O2 as a molecular interstitial in an amorphous oxide with cation composition Ga:Zn = 1:1, void-adjacent site average
functional: DFT-HSE06
remark: a learned potential made the glass; not checked against measurements, and a related check on crystals missed
Ec − ε(-2/0): 0.95 eV
Ec − ε(-1/0): 0.98 eV
Ec − ε(-2/-1): 0.92 eV

step MoCl* → Mo* + Cl* on the Si-terminated Mo3Si(110) surface with a Si precoverage of 5.9 nm⁻², in-plane cell area 1.35 nm²
functional: RPBE//rev-vdW-DF2
remark: the surface itself rearranges; the top lies below the separated reactants or products
activation energy from the adsorbed reactant: 0.39 eV
change in transition-state energy from the clean surface, with both energies relative to the gas: -0.42 eV

a single Os adatom on diamond(111), with one H on each top C atom
functional: r2SCAN+rVV10
d_min(adatom–H) at the saddle point of the lowest-energy hopping path: 1.61 Å
hTS of the easiest hop (zero at the clean surface's outermost atom): 0.71 Å
atoms-in-molecules (AIM) charge at the saddle point of the minimum-barrier hop: 0.42 e
magnitude of the adatom's Hirshfeld spin moment at the transition state of the lowest-barrier hop: 0.07 μB

amorphous mixed oxide of indium, gallium and zinc in the atomic proportions 1:2:1, O atom (bonded to 1 Ga and 2 Zn; 2.86 Å from the defect) at an O vacancy holding one H (charge -1; as H on metal; the missing O was bonded to 1 In and 2 Ga; nearest metals Ga at 1.9 Å, Ga at 1.9 Å, Zn at 3.0 Å, Ga at 3.1 Å and Ga at 3.2 Å)
functional: DFT-r2SCAN
remark: not checked against measurements; a learned potential made the glass; it may ionize in a larger cell; metals trap two of the electrons, and in HSE06 such forms are almost never as stable as charge +1; includes a lasting rearrangement of the glass; without the cell's charged background, about 0.2 eV higher per unit of positive charge; with the core hole its sign may differ
O 1s binding energy shift in the initial-state approximation, relative to the O mean in the pristine film: -0.31 eV
initial-state oxygen 1s core-electron binding energy minus that of the same atom without the defect: 0.14 eV

adsorbate-free Cu(111), surface Cu atom (bonded to 9 Cu, and to Sb of the adsorbate; level with the adsorbate-free surface's top heavy atom) beside reacted SbH3 (split into H2Sb (on Cu) and H (on Cu)), adsorption density 1.14 nm⁻²
functional: PBEsol ΔSCF on r2SCAN+rVV10 geometries
remark: its lab check passed, but had no case like this; other products may be lower
Cu 2p3/2 BE (vs. EF, one-point calibration to experiment): 932.92 eV
XPS chemical shift of Cu 2p3/2 from the substrate component: 0.11 eV

amorphous Ga-Zn-O with Ga:Zn = 2:1, Ga atom (bonded to 4 O; 2.52 Å from the defect) at an O vacancy holding one H (charge +1; as H on metal; the missing O was bonded to 2 Ga and 1 Zn; nearest metals Ga at 1.7 Å, Zn at 2.0 Å, Ga at 2.5 Å, Zn at 2.9 Å and Ga at 3.1 Å)
functional: LAK on r2SCAN geometries
remark: such values missed their lab check; a learned potential made the glass; includes a lasting rearrangement of the glass
C_Q(⁷¹Ga): 25.0 MHz

4H-carborundum, Be(Si) center, 4H polytype, charge state 0, S = 1, hexagonal Si site, approximately Cs symmetry
functional: DD-PBE0 on HSE06 geometries
net spin magnetization summed over all Be sites: 0.12 electrons
net spin magnetization summed over all C sites: 1.78 electrons
net spin magnetization summed over all Si sites: 0.10 electrons

gaseous Co(vtms), name: (vinyltrimethylsilane)cobalt
functional: ωB97M-V//ωB97X-D3(BJ)
remark: not checked against measurements; a ground state's spin is unsure; spin-contaminated
adiabatic ionization energy (rearranged cation): 5.40 eV

amorphous HfO2 between TiN(001) electrodes, Ti atom (bonded to 6 N at 2.08 to 2.37 Å; bonded to the added N; in the electrode's outer plane) at N on O's site (2.4 Å into the amorphous HfO2 from the electrode's outer plane) in a stack
functional: r2SCAN ΔSCF
remark: atoms' shifts narrowly missed their lab check; one small model of the interface; the stack has a lower, rebuilt form; includes a wider rearrangement of the stack
ΔBE (Ti 2p, same atom, with defect minus without): -0.12 eV

Ti3SiC2 (space group P63/mmc), Fe migration by the vacancy mechanism, on Si's site, paired with a vacancy of Si
functional: DFT-r2SCAN
remark: this method missed its lab check; a lower path may be missing
activation energy for diffusion with a frozen-in vacancy concentration: 0.79 eV

OH-terminated amorphous HfO2 (6.7 OH nm⁻²), Zn atom (in C2H5Zn; bonded to C, and to 2 O of the surface) of the adsorbed product of the step O-H* + ZnEt2 → O-ZnEt* + C2H6, adsorption density 0.84 nm⁻²
functional: r2SCAN on r2SCAN+rVV10 geometries
remark: one small patch, and a learned potential made the glass; the product may have lower forms
Bader atomic charge q(Zn) in the electronic ground state: 1.02 e
final-state partial charge on Zn from Bader analysis, including the charge of the core hole: 1.60 e
change in adsorbate Bader electron population from the ground state to the core-hole state (overestimates electron transfer): 0.24

dissociation of adsorbed CH3C(C)NC(CH2)NC(CH2)CH2 into adsorbed CH3C(C)NCCH2 and CH2C(CH2)N on Al/Cu-terminated η2-CuAl(001) (axis setting b < c < a)
functional: optB88-vdW//rev-vdW-DF2
remark: not checked against measurements
reaction energy with each species adsorbed separately: -0.75 eV

interstitial H near the interface of amorphous La2O3 on amorphous SiO2, 4.2 Å into the amorphous SiO2 from interface 1, bonded to 1 O at charge +1, bonded to 1 Si at charge -1
functional: DFT-HSE06
remark: one site in one model; a metastable level; its depth differs with its charge; this method missed its lab check
thermodynamic charge-state transition energy (0/-1) measured from the valence band top of amorphous La2O3: 1.99 eV
depth of the (0/-1) defect level below the conduction band edge of amorphous La2O3: 2.74 eV
thermodynamic charge-state transition energy (0/-1) measured from the valence band top of amorphous SiO2: 4.00 eV
depth of the (0/-1) defect level below the conduction band edge of amorphous SiO2: 3.47 eV

amorphous In-Ga-O with In:Ga = 1:2, Ga atom (bonded to 5 O; 3.39 Å from the defect) at an O vacancy (charge 0; the missing O was bonded to 2 In and 1 Ga; nearest metals Ga at 1.5 Å, In at 1.8 Å, In at 2.3 Å, Ga at 3.4 Å and Ga at 3.4 Å)
functional: DFT-r2SCAN
remark: not checked against measurements; a learned potential made the glass; with the core hole its sign may differ
Ga 1s binding energy shift in the initial-state approximation, relative to the Ga mean in the pristine film: 0.13 eV
initial-state gallium 1s core-electron binding energy minus that of the same atom without the defect: 0.08 eV

rutile (titanium(IV) oxide), Ru(Ti) center, charge 0, spin 1, about D2h symmetry, nucleus: O with 3 Ti at 1.91 to 1.99 Å, 5.39 Å from the atom with the most spin, mean of 4 alike
functional: DFT-HSE06
remark: the sign means little, as η is near 1
CQ(¹⁷O): 1.72 MHz
electric field gradient asymmetry parameter: 0.92

gas-phase proton-transfer reaction SiH2I2 + HN(CH3)2 → SiH2IN(CH3)2 + HI
functional: collision-limit rate theory on r2SCAN-D4//ωB97X-D3(BJ)
remark: the same calculation in ωB97M-V missed its lab check on rates; no saddle was found, and the real rate may be far lower
log10 of an upper limit on the rate constant (cm³ molecule⁻¹ s⁻¹) at 100 °C in the high-pressure limit: -11.4
log10 of an upper limit on the rate constant (cm³ molecule⁻¹ s⁻¹) at 200 °C in the high-pressure limit: -11.2
log10 of an upper limit on the rate constant (cm³ molecule⁻¹ s⁻¹) at 300 °C in the high-pressure limit: -11.1
log10 of an upper limit on the rate constant (cm³ molecule⁻¹ s⁻¹) at 400 °C in the high-pressure limit: -11.0

Cl substituting for Si at the coincidence interface of B20 CoSi(001) with Ru(0001), substituting for Si 1.2 Å from the interface plane, one solute atom per 0.96 nm², matched at 5:15 surface cells, rotated by 11.6°, Ru strained by 2.5% and -1.4%
functional: DFT-r2SCAN
remark: not checked against measurements; an idealized interface, with no sites tried inside the Ru; r2SCAN probably overstates its magnetism; may not be fully relaxed; the host has moments that may be an artifact; the interface was relaxed in a higher electronic state
E_seg relative to a substitutional site in bulk CoSi (negative if bound): -1.59 eV

amorphous hydrogenated silicon carbonitride (a-SiCN:H) containing 21 at.% hydrogen (Si46N32C26H28 model), one Kr atom, at one cell's bottleneck, in a ring of 10 Si, 7 C and 3 N atoms, centred 1.73 Å from the nearest atom of the undisturbed glass, closest contact Kr to H 2.34 Å
functional: r2SCAN on r2SCAN+rVV10 geometries
remark: not checked against measurements; the glass is a bond-switching model
Ea for permeation (highest transition state on the easiest route through the glass vs. the free gas): 1.44 eV

bare m-WO3(001) surface, etch step SF6(g) → F (on 1 W) + SF5 (on 1 O) (SF6 breaking its S-F bond), surface area of 1.08 nm² per cell
functional: r2SCAN+rVV10
remark: not checked against measurements; a lower path may exist
activation energy Ea, referenced to the adsorbed state: 2.54 eV
relative energy of the transition state, with the separated reactants as zero: 2.06 eV
activation barrier in the reverse direction: 2.45 eV
overall barrier (largest rise from any state to a later one): 2.54 eV

CH3C(CH3)N* → CH3CCH3* + N* on the Al-terminated Ni2Al3(10-11) surface
functional: rev-vdW-DF2
remark: this method missed its lab check
activation energy from the adsorbed reactant: 0.85 eV

zinc-blende GaAs (space group F-43m), O on As's site next to Sn on Ga's site, charge 0, atom: Sn with 3 As at 2.67 Å and 1 O at 2.99 Å, part of the defect
functional: HSE06 ΔSCF on r2SCAN geometries
remark: such values missed their lab check, which had only other elements; one k-point can split like atoms by about 0.3 eV
Sn 3d binding energy minus that of tin substituting for gallium in charge state +1: -1.18 eV

vapor-phase conversion of ZnCl2 and SiH(CH3)3 into ZnHCl and SiCl(CH3)3 by exchange of ligands
functional: ωB97X-D3(BJ)
R_Zn–Cl (reacting bond in reactant 1): 2.08 Å
Mayer bond order in reactant 1 of the Zn–Cl bond involved in the reaction: 1.10
q_Hirshfeld(Zn) in the first reactant: 0.56 e
second reactant's reacting Si–H bond length: 1.49 Å
Mayer bond order of the second reactant's reacting silicon–hydrogen bond: 0.94
Hirshfeld charge at the Si center of the second reactant: 0.36 e

CH3CH(CH3)OH* → CH3C(CH3)OH* + H* on Ir(111) already carrying 2.9 × 10¹⁴ PF3/cm², in-plane cell area 1.03 nm²
functional: harmonic transition-state theory on optB88-vdW//rev-vdW-DF2
remark: the same calculation in rev-vdW-DF2 missed its lab check on clean surfaces' barriers; any barrier to entering the layer is left out; may be too fast, as any rise to the separated fragments isn't counted
log10 of the reactive uptake coefficient at 300 °C, excluding site blocking by the layer: -0.3

hexagonal lanthanum sesquioxide (space group P-3m1), F(O)–Zr(La) pair, charge 0, on the O site with 6 La at 2.73 Å, atom: O with 1 Zr at 2.13 Å and 4 La at 2.72 to 2.77 Å, 2.1 Å from the defect
functional: HSE06 ΔSCF on r2SCAN geometries
remark: such values missed their lab check
ΔEB(O 1s) relative to the same site in the perfect lattice: 0.42 eV
O 1s core-level shift with respect to the site-averaged pristine bulk value: 0.16 eV

slab model of the orthorhombic Pca21 ZrO2 (011) surface (free-standing, 8 cation layers), polar along c, 1 N_O (positive face) and 1 F_O (negative face) per 38 Å² surface cell
functional: PBEsol on r2SCAN+rVV10 geometries
remark: not checked against measurements
vacuum level difference between the polar faces (positive minus negative): -0.21 eV

amorphous mixed oxide of indium, gallium and zinc in the atomic proportions 2:3:1, Ga atom (bonded to 4 O; 3.23 Å from the defect) at an O vacancy (charge +2; the missing O was bonded to 2 Ga and 1 Zn; nearest metals Ga at 2.0 Å, Zn at 2.1 Å, Zn at 2.7 Å, Ga at 3.2 Å and Ga at 3.2 Å)
functional: LAK on r2SCAN geometries
remark: such values missed their lab check; a learned potential made the glass; includes a lasting rearrangement of the glass
C_Q(⁷¹Ga): 20.6 MHz

indium gallium zinc oxide (space group P2/m), N(i) center, Ga and Zn ordered in rows, charge 0, spin 1/2, about Cs symmetry, nucleus: Zn with 4 O at 1.96 to 1.99 Å, 3.22 Å from the atom with the most spin, mean of 2 alike
functional: DFT-HSE06
⁶⁷Zn quadrupolar coupling constant CQ: 9.89 MHz
electric field gradient asymmetry parameter: 0.41
net unpaired spin inside the atomic Voronoi polyhedron: 0.001 electrons
d-orbital spin population in the atom's PAW sphere: 0.001 electrons

2×1-reconstructed (100) face of silicon with one hydrogen atom chemisorbed on every dimer atom, band of the skeletal bend at CH bonded to two C and Hf (the 2nd highest in wavenumber of 3 such; 2 modes per cell) at the reacting site after the step Si-H* + Hf(MeCp)2Me(OMe) → Si-Hf(MeCp)2(OMe)* + CH4, in-plane cell area of 1.2 nm²
functional: DFT-PBEsol
remark: not checked against measurements; the product may have lower forms; rough, from few k-points
IR intensity per cell summed over both in-plane directions: 26 km/mol

reaction C2H6* → 2 CH3* on Al/Cu-terminated θ-CuAl2(101)
functional: optB88-vdW//rev-vdW-DF2
remark: not checked against measurements
reaction energy with each species adsorbed separately: 0.00 eV

H-covered InP(110) at a coverage of 10.9 H atoms/nm², starting from the clean surface, removal of one surface atom as PH3(g), surface area of 1.47 nm² per cell
functional: HSE06//r2SCAN+rVV10
remark: not checked against measurements; a rebuilt layer, which a real surface needn't reach; an upper bound
removal energy of the most easily removed site found, with surface species providing any ligands: 0.50 eV

Si3Ge in the P-4m2 structure with 6.25% substitution of Ge by V (7.5×10²⁰ cm⁻³), ordered alloy, neutral dopants in a periodic supercell, undoped r2SCAN lattice parameters, without SOC
functional: TASK on r2SCAN geometries
remark: not checked against measurements
EC at 0.33 of ΓZ minus E_CBM (undoped host): 0.254 eV

AlF2I* → AlF2* + I* on the Al-terminated NiAl(100) surface
functional: rev-vdW-DF2
remark: this method puts whole depositions too far uphill
reaction energy with each species adsorbed separately: -0.10 eV